{"formula": "Ta2MoN2", "sg": "I4/mmm", "xc": "r2SCAN meta-GGA", "E_form [eV/atom]": -1.0}
{"formula": "tetragonal CuCo8", "sg": "I4/mmm", "xc": "r2SCAN meta-GGA", "E_form [eV/atom]": 0.1}
{"formula": "monoclinic Co7SrB16O32", "sg": "C2", "xc": "r²SCAN+U", "E_form [eV/atom]": -2.3}
{"formula": "tetragonal Ga8FeEr2", "sg": "P4/mmm", "xc": "r2SCAN meta-GGA", "E_form [eV/atom]": -0.4}
{"formula": "rhombohedral MnMg3O4", "sg": "R-3m", "xc": "r²SCAN+U", "E_form [eV/atom]": -2.8}
{"formula": "monoclinic Sn2Cd2As3N", "sg": "C2", "xc": "r2SCAN meta-GGA", "E_form [eV/atom]": 0.0}
{"formula": "tetragonal Zr4LaN4", "sg": "I4/m", "xc": "r2SCAN meta-GGA", "E_form [eV/atom]": -1.6}
{"formula": "orthorhombic Zr5Si4", "sg": "Pnma", "xc": "r2SCAN meta-GGA", "E_form [eV/atom]": -0.9, "lab value": "Zr5Si4 (P41212): formation enthalpy = -195.3 kcal/mol (298 K)"}
{"formula": "rhombohedral Ga4CdSb4S", "sg": "R3m", "xc": "HSE06+D3", "E_form [eV/atom]": -0.3}
{"formula": "orthorhombic MoSn4Cd3Cu8Te8Se8", "sg": "Imm2", "xc": "r²SCANh", "E_form [eV/atom]": -0.3}
{"formula": "orthorhombic GaSrP", "sg": "Pnma", "xc": "r2SCAN meta-GGA", "E_form [eV/atom]": -0.9}
{"formula": "SnAsTe3", "sg": "R3m", "xc": "r²SCAN+D4", "E_form [eV/atom]": -0.1}